Crystal, Symmetry, Case, Functional, Remark, Substitution energy E_sub [eV]
rhombohedral WTi₃C₄, #166, "Hf dopant on a Ti site (site 2 of 2), 1 out of 12", LDA, doubtful: it includes the strain energy of another functional's geometry, 0.21
orthorhombic BAl₃As₄, #38, "Ge dopant on a B site, 1 out of 4", PBEsol, -, -1.03
triclinic HfTi₅N₆, #2, "O dopant on a N site (next to 2 Hf and 4 Ti), 1 out of 12", LDA, doubtful: it includes the strain energy of another functional's geometry, -1.26
trigonal Pt₃Se₄Te₂, #156, "I dopant on a Te site (site 1 of 2), 1 out of 8", PBE, doubtful: it includes the strain energy of another functional's geometry, 0.89
tetragonal Ta₂W, #123, "Hf dopant on a Ta site (next to 8 Ta), 1 out of 16", PET-MAD-S 1.6 (machine-learned potential), -, 0.23
Ge2PbC3, P3m1, "B substituting for Ge (site 2 of 2), 1 in 8", PBEsol, -, 0.24
gallium monoarsenide (GaAs), -, "Cd dopant on a Ga site, 1 out of 16", PET-OMat-S (machine-learned potential), -, 0.78
monoclinic SnGeSi₄, #8, "In dopant on a Si site (site 3 of 8), 1 out of 24", PBEsol, -, 0.91
alpha-trisilicon tetranitride, -, "C dopant on a N site (site 1 of 4), 1 out of 16", MACE-MPA-0 (machine-learned potential), -, 2.76
hexagonal zirconium(III) nitride (ZrN), #194, "Bi dopant on a Zr site, 1 out of 18", r2SCAN, -, 6.97
cubic lanthanum sesquioxide, -, "Y dopant on a La site (site 2 of 2), 1 out of 16", SevenNet-l3i5 (machine-learned potential), -, -0.04
rutile iridium(IV) oxide, -, "Al dopant on an Ir site, 1 out of 8", TPSS, doubtful: it includes the strain energy of another functional's geometry, -5.79
orthorhombic ordered In₀.₅Ga₀.₅P, #31, "Si dopant on a Ga site, -2.25% biaxial strain in the (001) plane, 1/8 doping", r2SCAN+rVV10, doubtful: it includes the strain energy of another functional's geometry, 1.74
In3AlAs3Bi, Amm2, "Si substituting for Bi, 1 in 4", PBEsol, -, 0.06
orthorhombic TiGeSi, #22, "Al dopant on a Si site, 1 out of 12", PBEsol, -, 0.40
triclinic InAl₂Sb₃, #1, "Ge dopant on an Al site (site 4 of 4), 1 out of 8", PW91, doubtful: it includes the strain energy of another functional's geometry, 1.00
hexagonal MoAl₅, #182, "Si dopant on an Al site (site 2 of 3), 1 out of 30", PET-OMAD-S (machine-learned potential), -, 0.32
trigonal ZrSnSe₃Te, #156, "Bi dopant on a Sn site, 1 out of 4", r2SCAN, doubtful: it includes the strain energy of another functional's geometry, 0.83
orthorhombic Cu₃Se₂, #35, "I dopant on a Se site (8-fold site), 1 out of 12", PET-OMAD-S (machine-learned potential), -, 0.38
triclinic ordered Rb₀.₅K₀.₅AsF₆, #2, "Si dopant on an As site, 1 out of 4", PET-OMat-S+D3(BJ) (machine-learned potential), -, -2.64
trigonal ordered Ga₀.₇₅Al₀.₂₅N, #156, "C dopant on a N site (site 3 of 4), 1 out of 16", PBE+D3(BJ), doubtful: it includes the strain energy of another functional's geometry, 4.50
cubic LuAu₂In, #225, "Zn dopant on an Au site, 1 out of 16", PBE, -, 0.74
orthorhombic ordered Zr₀.₂₅Ti₀.₇₅Si₂, #38, "Sb dopant on a Si site (next to 4 Si and 4 Ti), 1 out of 24", r2SCAN+SOC, doubtful: it includes the strain energy of another functional's geometry, 1.37
CaC2-II, C2/c, "P substituting for C, 1 in 16", PET-OMat-S (machine-learned potential), -, 0.93